formula; space group; case; theory; remark; result
TaW3Se7Te; P3m1; sulfur substituting for tellurium (S_Te), substitution level 1/4; HSEsol; -; density of electronic states g(E) within roughly 0.4 eV on either side of the Fermi level 0.155 states/eV per atom
Rh4Co; C2/m; -; DFT-LDA; -; magnetic moment 0.34 μB/atom
Ga3Al5P8; Amm2; neutral vacancy on the phosphorus sublattice (V_P) (site 6 of 6), 32-atom simulation cell; DFT (PBEsol); doubtful; total magnetic moment per cell 1 μ_B
FeRhS4; P21/c; neutral S-on-Rh antisite, 24-atom cell; MS-PBEl; -; density of electronic states g(E) within roughly 0.4 eV on either side of the Fermi level 0.597 states/eV per atom
SrMgAuAg; R3m; hafnium substituting for strontium (Hf_Sr), substitution level 1/13; r2SCAN meta-GGA; -; density of electronic states g(E) within roughly 0.4 eV on either side of the Fermi level 0.448 states/eV per atom
PdNi2Sn4; C2/m; -; DFT (PBEsol); -; Debye temperature from elastic constants 293.8 K
ZrTa3Al2C2; P3m1; -; HSE06 hybrid DFT; -; calculated electronic band gap 0.00 eV
CsClF2; Pnnm; -; r2SCAN meta-GGA; doubtful: it relaxed to a cell whose proportions differ from the given one's by over 8%; CBM effective mass 3.48 m₀
AuCuIn4 (101); P4/mmm; thickness t = 7.4 Å; MACE-MPA-0 (machine-learned potential); -; surface energy per unit area 0.52 J/m2
PbSn5Se6; C2/m; (010) surface, 12.7 Å film; r2SCAN meta-GGA; -; "nearest-neighbor distance averaged over all atoms 2.781 Å; film thickness measured between the outermost atomic centers 11.10 Å; minimum interatomic distance 2.737 Å"
SrNiF6 (11-20); R-3m; thickness t = 7.1 Å; r2SCAN-L; doubtful: it includes the strain energy of another functional's geometry; surface energy per unit area 0.27 J/m2
TaNb2W2Mo; Amm2; -; SevenNet-0 (machine-learned potential); -; ΔEf -0.19 eV per atom